Simulation summary

V6CrHg2 (I4/mmm) by DFT (r2SCAN) => V/N 15.2 Å³ per atom
NbGa3 (I4/mmm) by r2SCAN+rVV10 => mass per unit volume 8.08 g/cc, decomposition energy ΔEd (compound minus competing phases) -25 meV/atom, E_coh 4.34 eV/atom, density of states at the Fermi level 0.15 per eV per atom
LiCd2InSe2S2 (Pmc21) by r2SCAN+rVV10 => enthalpy of formation -0.90 eV/atom
Ir2Zn2B (Immm), (100) surface plane by r2SCAN+rVV10 => WF 3.95 eV